Calculated properties

r2SCAN and r2SCAN+rVV10 gives epsilon-gallium telluride (remark: signs depend on the cell's orientation) an electro-optic coefficient r22 of 2.43 pm/V.
PBEsol predicts that MnCaSb₂ (P4/nmm) has a current-weighted electron mean free path at 300 K of 8.8 nm and a current spin polarisation magnitude abs(P) of 0.0 %.
r2SCAN predicts that GaY₃S₆ (Cmc2₁) has a square of the largest thickness-shear coupling factor k of 0.3 %, a max. e31,f (clamped film) of 0.23 C/m2 and a highest piezoelectric harvester figure of merit of 0.5 GPa.
HSE06 gives AlGa₃Se₄ (P6₃mc) a clamped-ion dielectric permittivity ε(∞) of 6.41, a refractive index n of 2.53, a Δn of 0.334, a normal-incidence reflectance below the band gap of 0.188 and a high-frequency polarizability α∞ of 30.3 Å³ per formula unit.